We ran MACE-MPA-0 (machine-learned potential) on tetragonal RbK4CuO2Te in P4/mmm (remark: without LO-TO splitting) and found that its ω_max(Γ) is 614 1/cm.
When cubic ScZrZn2 in Fm-3m is calculated with DFT-HSE06, the second-order elastic constant C44 is 84.65 GPa, the isotropic Poisson ratio (VRH) is 0.261, the polycrystalline longitudinal elastic wave velocity v_l is 5.268 km/s, the S-wave velocity of the polycrystalline material is 2.998 km/s and the elastic Debye temperature θ_D is 374.3 K.
We ran DFT-HSE06 on Ba2CrTaO6 in Fm-3m (remark: not the ground state) and found that its heat of formation is -2.95 eV per atom.
When tetragonal TaRhCoZn in I-4m2 (pressure: 20 GPa) is calculated with DFT-HSE06, the calculated E_g is 0.00 eV.